Computed values

Ba3Bi2LiNa2Sb in Amm2 by DFT (PBEsol) -> mean interatomic distance between lithium and its 12 nearest neighbouring atoms 3.576 Å
Ag4LiPdPt10 in Cmmm by r2SCAN meta-GGA -> mean interatomic distance between lithium and its 12 nearest neighbouring atoms 2.739 Å